First-principles data

monoclinic hafnium dioxide, complex formed by substitutional Si on the Hf site and substitutional Y on the Hf site, lowest formation energy configuration for each q by r2SCAN (remark: not checked against measurements) => lowest of the three principal elastic dipole components, charge -1, Fermi level pinned to the VBM (positive = lattice dilation) 6.9 eV, P2 (principal elastic dipole components ordered P1 ≤ P2 ≤ P3, positive = expansive), q = -1, EF = E_VBM 10.7 eV, maximum principal elastic dipole, charge -1, EF − E_VBM = 0 (positive for expansion) 19.6 eV